Simulation summary

DFT-PBEsol gives La3Mn2N3P2 (I4/mmm) a C<sub>13</sub> of 103.1 GPa, a C<sub>33</sub> of 291.5 GPa, a C<sub>44</sub> of 78.38 GPa, a highest spin magnetic moment among all atomic sites of 1.402 Bohr magnetons, a Poisson's ratio (Hill) of 0.285 and a polycrystalline P-wave velocity of 6.277 km s⁻¹.
DFT-r2SCAN gives LaCoPtSi2 (P4/nmm) a C<sub>13</sub> of 106.9 GPa, a C<sub>33</sub> of 194.6 GPa, a C<sub>44</sub> of 72.74 GPa, a highest spin magnetic moment among all atomic sites of 0.817 Bohr magnetons, a Poisson's ratio (Hill) of 0.302 and a polycrystalline P-wave velocity of 5.068 km s⁻¹.
DFT-r2SCAN gives Cd<sub>3</sub>Mg<sub>3</sub>Se<sub>2</sub>Te<sub>4</sub> (P3m1) a C<sub>13</sub> of 28.30 GPa, a C<sub>33</sub> of 68.98 GPa, a C<sub>44</sub> of 12.52 GPa, a Poisson's ratio (Hill) of 0.344, a polycrystalline P-wave velocity of 3.617 km s⁻¹ and a polycrystalline shear wave velocity of 1.764 km s⁻¹.
DFT-r2SCAN predicts that CrOF2 (P4/mmm) (remark: not the ground state) has a C<sub>13</sub> of 29.16 GPa, a C<sub>44</sub> of 52.29 GPa, a highest spin magnetic moment among all atomic sites of 2.183 Bohr magnetons, a Poisson's ratio (Hill) of 0.269, a polycrystalline P-wave velocity of 8.712 km s⁻¹ and a polycrystalline shear wave velocity of 4.895 km s⁻¹.